Simulation summary

r²SCAN predicts that CaO8Rh4 [R-3m] has a plasma frequency of 1.45 eV, an RMS Fermi velocity of 1.92 ×10⁵ m/s, a ρ·λ of 48.2 ×10⁻¹⁶ Ω m², a smallest principal plasma frequency of 0.22 eV, a largest principal plasma frequency of 1.77 eV and a resistivity scaling figure of merit ρλ for the best axis of 32.5 ×10⁻¹⁶ Ω m².